Calculated properties

| Crystal | Space group | Case | Theory | Remark | Electronic DOS in a window of about ±0.2 eV centered on the Fermi energy [states/eV per atom] |
|---|---|---|---|---|---|
| Ba2RuSnO6 | P4/mmm | +1% biaxial strain in the (001) plane | r2SCAN meta-GGA | - | 0.202 |
| lithium zinc antimonide | P4/nmm | +0.5% equibiaxial strain in (100) | r2SCAN meta-GGA | doubtful | 0.044 |